According to PET-OMAD-S (machine-learned potential), double perovskite Sr2AlTaO6 has a volume of 11.7 Å^3/atom.
According to OFR2, tetragonal V4MoAl (P4/mmm, #123) has a D(E) averaged from about 0.2 eV below to about 0.2 eV above E_F of 0.817 states/eV per atom.
According to HSE06+D3(BJ), trigonal TiSnTaSe6 (P3m1, #156) ((10-10)-plane biaxial strain: -1%) has a theoretical band gap of 0.00 eV.
According to HSE, tetragonal Y2GaSb4 (P-4m2, #115) has a ΔH_f of -0.75 eV atom⁻¹.
At the HSE level, Hf2NbSb (P4/mmm) shows a D(E) averaged from about 0.2 eV below to about 0.2 eV above E_F of 0.483 states/eV per atom and an average electron speed at the Fermi level of 5.113 10⁵ m/s.
At the EV93 level, Ga4InAs5 (I-4m2) shows an electron band mass of 0.05 mₑ.
At the r²SCAN level, rhombohedral Mo3Co3Al2 (R32, #155) (at 8 GPa) shows a frequency of the lowest Γ-point optical mode (negative values denote imaginary frequencies) of 84.86 cm-1.
At the PET-MAD-S 1.6 (machine-learned potential) level, NbPt2 (Immm) (-1.6% biaxial strain in the (001) plane) (remark: without LO-TO splitting) shows a highest optical phonon frequency at Γ of 204 cm-1.